First-principles data

PbCs4Cl6 in R-3c, No. 167, -2.4% (11-20) biaxial strain by DFT-PBE → volume 39.0 Å3/atom
Sr2RuNbO6 in C2/m, -1% uniaxial strain along [010] by DFT-PBEsol → volume 12.3 Å3/atom
As2AlB3N6 in P3m1, No. 156, P = 4 GPa by GFN1-xTB (tight binding) → computed band gap 0.00 eV
lithium indium oxide in Cmmm, No. 65 by DFT-PBEsol → CBM effective mass 0.27 m_e
tin disulfide in Fd-3m, No. 227, uniaxial strain ∥ [110]: +2%, transverse dimensions constant by DFT-PBEsol (remark: doubtful) → ⟨ε_∞⟩ 7.249, direction-averaged n(0) 2.692 [expt.: unstrained SnS2 (CdI2 type, P-3m1): refractive index 2.72 (single crystal, at 2100 nm, in the basal plane, 300 K, reflectivity); unstrained SnS2 (P-3m1): electronic permittivity 7.6 (in the basal plane, infrared reflectivity)]
InScZrC in P-6m2, No. 187, -3% (10-10) biaxial strain, out-of-plane dimension fixed by PET-MAD-S 1.6 (machine-learned potential) → strain energy 25.27 meV atom⁻¹, average of the two in-plane principal stresses (tension taken as positive) -7.749 GPa
NbBiLi2O6 in R-3, No. 148 by PBE+U → hole effective mass m_h* harmonically averaged over directions 2.451 m_e
ZrSnSr2O6 in P4/mmm, No. 123, P = 6 GPa by rigid-ion Morse (force field) → volume 13.5 Å3/atom
ordered Si0.5Ge0.25Sn0.25 in P3m1, No. 156, +1% uniaxial deformation along [0001] by DFT-PBEsol → average DOS within approximately ±0.2 eV of the Fermi level 0.101 states/eV per atom
ordered K0.5NaLi0.5O in I4mm, No. 107 by DFT (r2SCAN) → CBM effective mass 0.42 m_e
LaSiGeTaO8 in I-4m2, No. 119, +1.5% (100) biaxial strain by HSE06@PBE → computed band gap 4.76 eV
ordered InP0.75As0.25 in Pm, No. 6 by DFT (LDA) (remark: doubtful: the gap is so narrow that the bands may be crossed or inverted) → computed band gap 0.11 eV
HfTi3Si4 in Pmmm, -0.5% biaxial strain in the (001) plane by DFT-PBE → cell length a 3.691 Å, cell length b 4.307 Å, c-axis length 7.685 Å, ρ 5.905 g/cm^3, mean nearest-neighbour (NN) spacing 2.645 Å, shortest Hf nearest-neighbour distance 2.715 Å
ordered LiTa0.5Nb0.5O3 in Fm-3m, No. 225 by DFT-PBE → ΔH_f -2.52 eV atom⁻¹
ordered HfSi0.5Ge0.5O4 in P2/m, No. 10 by GW (G₀W₀@PBEsol) → computed direct band gap 3.646 eV
Ti3TaSi4 in Pmmm, No. 47 by PET-OMAD-S (machine-learned potential) → volume 14.6 Å3/atom
ordered CaCl0.4Br1.6 in P4/n, No. 85 by DFT-PBEsol (remark: doubtful) → hole effective mass m_h* harmonically averaged over directions 4.523 m_e
ordered Ga0.2Sc0.8N in I4/m, No. 87, cell parameters taken from InSc4N5 by PET-OMat-S (machine-learned potential) → lowest zone-centre optic mode frequency (negative when imaginary) -57.50 cm⁻¹
A-lanthana, -0.8% (0001) biaxial strain by PET-OMat-S+D3(BJ) (machine-learned potential) → lowest zone-centre optic mode frequency (negative when imaginary) 100.9 cm⁻¹
MoTiGe2Si2 in F222, No. 22 by DFT-PBEsol → average DOS within approximately ±0.2 eV of the Fermi level 0.443 states/eV per atom
Nb3TiCN3 in P4/mmm, No. 123, -2% (001) biaxial strain by DFT (r2SCAN) → out-of-plane strain ε_⊥ for the (001) orientation 1.045 %
BiCd3NAs2 in P-6m2, No. 187, P = 4.5 GPa by DFT (r2SCAN) → average DOS within approximately ±0.2 eV of the Fermi level 0.156 states/eV per atom
TiMo3N4 in P2/m by MACE-MPA-0 (machine-learned potential) → volume 10.0 Å3/atom
Cu3Co in C2/m, No. 12 by EAM (force field) (remark: without LO-TO splitting) → highest Γ-point phonon frequency 290 cm⁻¹
Ga2CuInO4 in P-6m2, No. 187 by PW91 (remark: doubtful: it includes the strain energy of another functional's geometry) → ΔH_f -1.43 eV atom⁻¹
Cu5Y in P6/mmm, No. 191, cell parameters taken from YZn5 by RPBE → average DOS within approximately ±0.2 eV of the Fermi level 0.583 states/eV per atom
Pb2ZrTiO6 in P4mm, -2.4% biaxial strain in the (001) plane by DFT-PBE → computed band gap 1.64 eV
Rb4KNaAu2O2 in P4/mmm, -1.5% biaxial strain in the (001) plane by DFT-PBEsol → out-of-plane strain ε_⊥ for the (001) orientation 0.592 %
ordered CdS0.5Se0.5 in P-4m2, No. 115, +4.5% (001) biaxial strain, out-of-plane dimension fixed by Stillinger-Weber (force field) → lowest zone-centre optic mode frequency (negative when imaginary) 112.7 cm⁻¹
awaruite (FeNi3), +1% uniaxial deformation along [001] by EAM (force field) → strain energy 0.764 meV atom⁻¹, uniaxial stress (tension positive) 2.383 GPa
Mn2Ca3O7 in Cmcm, No. 63, uniaxial strain ∥ [001]: -3.6%, transverse dimensions constant by DFT-PBE → magnetic moment 0.50 μB/atom
SnPbSeTe in P4/mmm, No. 123, -1% uniaxial deformation along [110] by PET-MAD-S 1.6 (machine-learned potential) → volume 31.1 Å3/atom